Calculated properties

r2SCAN+rVV10 run on LaPbPI2 in P-6m2 finished: crystallographic density D_x = 4.567 g/cm3, mean nearest-neighbor separation = 3.100 Å, lattice parameter along the a axis = 4.701 Å, c-axis lattice parameter = 11.99 Å, avg. NN distance at the La site (3 neighbors) = 2.714 Å
PBE run on Ge in Ia-3, at 2.5 GPa finished: crystallographic density D_x = 5.698 g/cm3, mean nearest-neighbor separation = 2.467 Å, shortest Ge nearest-neighbor distance = 2.467 Å; vs experimental value: Ge (δ, cubic, Ia-3): density 5846 kg/m³ (metastable, decompressed from high pressure)
PBEsol run on orthorhombic Cd2SnSe2Te in Imm2, No. 44 finished: crystallographic density D_x = 6.931 g/cm3, mean nearest-neighbor separation = 2.872 Å, lattice parameter along the a axis = 4.156 Å, lattice parameter b = 5.855 Å, c-axis lattice parameter = 12.39 Å, avg. NN distance at the Cd site (6 neighbors) = 2.911 Å
PBEsol run on tetragonal cobaltous fluoride in P42/mnm, No. 136 finished: crystallographic density D_x = 4.696 g/cm3, mean nearest-neighbor separation = 1.993 Å, lattice parameter along the a axis = 4.652 Å, c-axis lattice parameter = 3.167 Å, avg. NN distance at the Co site (6 neighbors) = 2.029 Å; vs experimental value: density 4.46 g/cm³ (tetragonal), a = 4.7, c = 3.18 Å (rutile)
PBEsol run on tetragonal Zn2Cd3S4Te in I-4m2, No. 119 finished: crystallographic density D_x = 5.001 g/cm3, mean nearest-neighbor separation = 2.452 Å, lattice parameter along the a axis = 4.074 Å, c-axis lattice parameter = 28.96 Å, avg. NN distance at the Zn site (4 neighbors) = 2.365 Å
PBEsol run on trigonal In3N2P in P3m1, No. 156 finished: crystallographic density D_x = 6.062 g/cm3, mean nearest-neighbor separation = 2.222 Å, lattice parameter along the a axis = 3.710 Å, c-axis lattice parameter = 18.54 Å, average distance from the In site to its first coordination shell = 2.210 Å
PBEsol run on trigonal Pt7Ge2Si2 in P3m1, No. 156 finished: crystallographic density D_x = 14.77 g/cm3, mean nearest-neighbor separation = 2.449 Å, lattice parameter along the a axis = 3.938 Å, c-axis lattice parameter = 13.12 Å, average distance from the Pt site to its first coordination shell = 2.887 Å
r2SCAN run on NbTiAl10 in R-3 finished: crystallographic density D_x = 3.562 g/cm3, mean nearest-neighbor separation = 2.736 Å, lattice parameter along the a axis = 4.991 Å, c-axis lattice parameter = 26.62 Å, avg. NN distance at the Ti site (12 neighbors) = 2.819 Å
PBEsol run on MgZn2-type CaCd2 finished: crystallographic density D_x = 6.081 g/cm3, mean nearest-neighbor separation = 3.064 Å, lattice parameter along the a axis = 5.982 Å, c-axis lattice parameter = 9.336 Å, avg. NN distance at the Cd site (6 neighbors) = 2.960 Å; vs experimental value: a = 5.98, c = 9.64 Å (MgZn2 type (C14))
PBE run on tetragonal WCu in P4/mmm, No. 123 finished: crystallographic density D_x = 14.56 g/cm3, mean nearest-neighbor separation = 2.645 Å, lattice parameter along the a axis = 2.645 Å, c-axis lattice parameter = 4.032 Å, avg. NN distance at the Cu site (14 neighbors) = 2.861 Å
PBEsol run on YInN2 in R-3m finished: crystallographic density D_x = 7.183 g/cm3, mean nearest-neighbor separation = 2.375 Å, lattice parameter along the a axis = 3.409 Å, c-axis lattice parameter = 15.97 Å, avg. NN distance at the In site (6 neighbors) = 2.373 Å
PBE run on cubic CsPbBr3 in Pm-3m, -1.2% uniaxial strain along [110] finished: crystallographic density D_x = 4.455 g/cm3, mean nearest-neighbor separation = 3.240 Å, shortest Br–neighbor distance in the first coordination shell = 2.998 Å, largest Br–ligand distance in the first coordination shell = 3.005 Å, average transverse strain = 0.449 %; vs experimental value: unstrained CsPbBr3 (orthorhombic, Pnma): density 4.87 g/cm³ (300 K)
PBE run on monoclinic HfNbGe2Si2 in C2, No. 5 finished: crystallographic density D_x = 8.044 g/cm3, mean nearest-neighbor separation = 2.641 Å, lattice parameter along the a axis = 5.046 Å, lattice parameter b = 8.677 Å, c-axis lattice parameter = 5.119 Å, angle β between the conventional lattice vectors a and c = 119.4 degrees
PBE run on Bi2InN3 in I4/mmm finished: crystallographic density D_x = 9.743 g/cm3, mean nearest-neighbor separation = 2.264 Å, lattice parameter along the a axis = 3.564 Å, c-axis lattice parameter = 15.43 Å, avg. NN distance at the Bi site (6 neighbors) = 2.606 Å
PBE run on cubic DyPtBi in F-43m, No. 216, ε_biax = -0.75% in the (001) plane finished: crystallographic density D_x = 12.18 g/cm3, mean nearest-neighbor separation = 2.927 Å, shortest Dy–neighbor distance in the first coordination shell = 2.927 Å, largest Dy–ligand distance in the first coordination shell = 2.927 Å, perpendicular strain ε_⊥ along the (001) normal = 0.661 %
r2SCAN run on orthorhombic ordered GaAs0.25Sb0.75 in Fmm2, No. 42 finished: crystallographic density D_x = 5.483 g/cm3, mean nearest-neighbor separation = 2.546 Å, lattice parameter along the a axis = 8.515 Å, lattice parameter b = 8.522 Å, c-axis lattice parameter = 12.01 Å
LDA run on rocksalt silver monochloride in Fm-3m, No. 225, ε_biax = +0.5% in the (001) plane finished: crystallographic density D_x = 6.171 g/cm3, mean nearest-neighbor separation = 2.663 Å, shortest Cl–neighbor distance in the first coordination shell = 2.663 Å, largest Cl–ligand distance in the first coordination shell = 2.691 Å, perpendicular strain ε_⊥ along the (001) normal = -0.530 %; vs experimental value: unstrained AgCl (face centered cubic, Fm-3m): density 5.56 g/cm³
PBE run on orthorhombic Ag3In in Cmmm, No. 65 finished: crystallographic density D_x = 9.215 g/cm3, mean nearest-neighbor separation = 2.880 Å, lattice parameter along the a axis = 3.208 Å, lattice parameter b = 5.053 Å, c-axis lattice parameter = 9.747 Å, shortest Ag nearest-neighbor distance = 2.843 Å
PBEsol run on rhombohedral Sn2GeSiO6 in R3, No. 146 finished: crystallographic density D_x = 5.099 g/cm3, mean nearest-neighbor separation = 1.874 Å, lattice parameter along the a axis = 4.849 Å, c-axis lattice parameter = 20.82 Å, avg. NN distance at the Sn site (6 neighbors) = 2.710 Å
PBE run on rhombohedral manganese monoselenide in R-3m, No. 166 finished: crystallographic density D_x = 5.655 g/cm3, mean nearest-neighbor separation = 2.699 Å, lattice parameter along the a axis = 3.823 Å, c-axis lattice parameter = 9.321 Å, avg. NN distance at the Se site (6 neighbors) = 2.699 Å; vs experimental value: MnSe (Fm-3m): density 5.55 g/cm³ (288 K)
PBE+D3(BJ) run on hexagonal AlBNAs in P-6m2, No. 187 finished: crystallographic density D_x = 3.229 g/cm3, mean nearest-neighbor separation = 1.879 Å, lattice parameter along the a axis = 3.254 Å, c-axis lattice parameter = 7.106 Å, avg. NN distance at the As site (3 neighbors) = 1.879 Å
PBEsol run on Au2Br3 in R-3c finished: crystallographic density D_x = 8.367 g/cm3, mean nearest-neighbor separation = 2.732 Å, lattice parameter along the a axis = 6.893 Å, c-axis lattice parameter = 18.34 Å, avg. NN distance at the Au site (6 neighbors) = 2.757 Å
PBE run on Ni2P in P-62m finished: crystallographic density D_x = 7.330 g/cm3, mean nearest-neighbor separation = 2.261 Å, lattice parameter along the a axis = 5.884 Å, c-axis lattice parameter = 3.362 Å, average distance from the Ni site to its first coordination shell = 2.470 Å; vs experimental value: density 7.33 g/cm³ (hexagonal), a = 5.862, c = 3.367 Å (hexagonal)
PBEsol run on monoclinic caesium chromium tribromide in C2/m, No. 12 finished: crystallographic density D_x = 4.614 g/cm3, mean nearest-neighbor separation = 2.800 Å, lattice parameter along the a axis = 12.96 Å, lattice parameter b = 7.456 Å, c-axis lattice parameter = 6.324 Å, angle β between the conventional lattice vectors a and c = 90.80 degrees
PBEsol run on trigonal RuNi in P-3m1, No. 164 finished: crystallographic density D_x = 10.98 g/cm3, mean nearest-neighbor separation = 2.490 Å, lattice parameter along the a axis = 2.633 Å, c-axis lattice parameter = 8.044 Å, avg. NN distance at the Ru site (12 neighbors) = 2.593 Å
r2SCAN run on AlAg in Pm-3m finished: crystallographic density D_x = 6.857 g/cm3, mean nearest-neighbor separation = 2.768 Å, lattice parameter along the a axis = 3.196 Å, avg. NN distance at the Ag site (8 neighbors) = 2.768 Å
PBEsol run on cubic Ag2NiSn in Fm-3m, No. 225 finished: crystallographic density D_x = 10.05 g/cm3, mean nearest-neighbor separation = 2.763 Å, lattice parameter along the a axis = 6.381 Å, avg. NN distance at the Ag site (8 neighbors) = 2.763 Å
LDA run on tetragonal Ti2Ag in I4/mmm, No. 139 finished: crystallographic density D_x = 7.047 g/cm3, mean nearest-neighbor separation = 2.773 Å, lattice parameter along the a axis = 2.838 Å, c-axis lattice parameter = 11.91 Å, avg. NN distance at the Ti site (12 neighbors) = 2.815 Å; vs experimental value: a = 2.95 Å (MoSi2 type (C11b))
r2SCAN run on tetragonal ordered CdSe0.25Te0.75 in I-42m, No. 121 finished: crystallographic density D_x = 5.635 g/cm3, mean nearest-neighbor separation = 2.738 Å, lattice parameter along the a axis = 6.455 Å, c-axis lattice parameter = 12.89 Å, avg. NN distance at the Cd site (4 neighbors) = 2.795 Å
PBEsol run on hexagonal WSi in P-6m2, No. 187 finished: crystallographic density D_x = 11.98 g/cm3, mean nearest-neighbor separation = 2.509 Å, lattice parameter along the a axis = 3.111 Å, c-axis lattice parameter = 3.505 Å, avg. NN distance at the Si site (6 neighbors) = 2.509 Å
PBE run on trigonal TiRu3CN3 in P3m1, No. 156 finished: crystallographic density D_x = 8.082 g/cm3, mean nearest-neighbor separation = 2.011 Å, lattice parameter along the a axis = 2.941 Å, c-axis lattice parameter = 11.11 Å, avg. NN distance at the Ru site (6 neighbors) = 2.215 Å
PBEsol run on orthorhombic ordered Nb0.5Ta0.5 in Cmmm, No. 65 finished: crystallographic density D_x = 12.91 g/cm3, mean nearest-neighbor separation = 2.835 Å, lattice parameter along the a axis = 3.272 Å, lattice parameter b = 4.648 Å, c-axis lattice parameter = 4.631 Å, avg. NN distance at the Nb site (8 neighbors) = 2.839 Å